Rb<sub>2</sub>HfF<sub>6</sub> (Fm-3m); hybrid DFT (HSE06); computed band gap: 9.35 eV
strontiohurlbutite (SrBe<sub>2</sub>(PO<sub>4</sub>)<sub>2</sub>); DD-RSH-CAM with spin-orbit coupling; computed band gap: 10.49 eV
LiPF<sub>6</sub> (R-3); r2SCAN0; computed band gap: 12.50 eV
Sr<sub>2</sub>Bi<sub>2</sub>O<sub>5</sub> (P2<sub>1</sub>/m); hybrid DFT (HSE06); computed band gap: 3.27 eV